{"compound": "amorphous In-Ga oxide (In:Ga = 3:1)", "system": "O atom (bonded to 4 In at 2.12 to 2.27 Å), defect-free, quenched sample 3", "method": "r²SCAN", "remark": "such values missed their lab check; a learned potential made the glass", "¹⁷O C_Q [MHz]": -1.70, "electric-field-gradient (EFG) asymmetry η": 0.32}